Computed values

Task: estimate the DFT-HSE06 result for LaSiAsO6 in #149.
Answer: calculated band gap 6.18 eV

Q: What does DFT-HSE06 give for AuRb in #221?
A: The calculated band gap is 0.31 eV.

Q: What does DFT-HSE06 give for NaHSe in #186?
A: The calculated band gap is 3.49 eV.

Q: What does DFT-HSE06 give for V8Tl7Rb9O28 in #156?
A: The calculated band gap is 3.53 eV.

Task: estimate the DFT-HSE06 result for NbCu2KSe4 in #40.
Answer: calculated band gap 2.22 eV

Q: What does GW (G₀W₀@r2SCAN) give for double perovskite TaScSr2O6 in #14?
A: The calculated band gap is 5.79 eV.

Q: What does DFT-HSE06 give for NaH in #194?
A: The calculated band gap is 4.26 eV.

Task: estimate the DFT-HSE06 result for InYS2 in #166.
Answer: calculated band gap 1.51 eV

Task: estimate the DFT-HSE06 result for TiRhLiO4 in #74.
Answer: calculated band gap 2.73 eV

Task: estimate the DFT-HSE06 result for Sn4Ca3Te7 in #146.
Answer: calculated band gap 1.42 eV

Q: What does DFT-r2SCAN give for Ho2Ti2O7 in Fd-3m (remark: 4f levels left out)?
A: The calculated band gap is 3.27 eV.

Task: estimate the DFT-HSE06 result for RuTaAs in #216.
Answer: calculated band gap 1.33 eV